Computed values

Within transition-state theory on optB88-vdW//r2SCAN+rVV10 (no better than guessing on published processes), the initial uptake of tricarbonyl(trimethylenemethane)ruthenium after the inhibitor butyltrihydroxysilane (100 Pa; a full layer wherever it stays) on clean TiN(100) vs. a-SiO2 with 4.1 OH/nm² (precursor pressure of 10 Pa) (remark: r2SCAN+rVV10 missed its lab check on sticking probabilities; first steps on ideal surfaces, not a film's selectivity; one patch of a glass that a learned potential made; the limits are for a further step that takes 1 s or no time; the reference surface relaxed to a lower form; the slab has a lower form; this approach missed its lab check on selectivity; uptake on SiO2 may be too high; uptake on TiN(100) may be too low) is found to have a lower bound of log10 of the TiN(100)-to-SiO2 uptake-rate ratio at 250 °C of -77.5, a lower bound of log10 of the TiN(100)-to-SiO2 uptake-rate ratio at 350 °C of -65.1, an upper limit of the common logarithm of the ratio of the uptake rate on the (100) surface of TiN to that on SiO2 at 250 °C of -69.1 and an upper limit of the common logarithm of the ratio of the uptake rate on the (100) surface of TiN to that on SiO2 at 350 °C of -58.1.